Calculated properties

La2Pt2Sn (space group P4/mbm) by r²SCAN → average volume per atom 24.8 Å3/atom